{"formula": "CsRbSnI6", "sg": "F-43m", "xc": "LDA (VWN)", "remark": "doubtful: it includes the strain energy of another functional's geometry", "energy of mixing from Cs2SnI6 and Rb2SnI6 in the Fm-3m structure [meV/atom]": 0.290}